* C8H4FNO2 (P21/c): r²SCAN+rVV10 CBM effective mass 13.00 m_e
* CaCrRuP<sub>2</sub> (I-4m2): DFT (r2SCAN) unscreened Drude plasma frequency ħω_p 3.51 eV, lowest plasmon energy ħω_pl 19.42 eV, total solar absorptance of an opaque surface 53 %, light transmittance τ<sub>v</sub> of a 10 nm layer 30 %, spectral extent of optical hyperbolicity 0.00 eV, ⟨ε<sub>2</sub>^inter⟩ (800–2500 nm) 18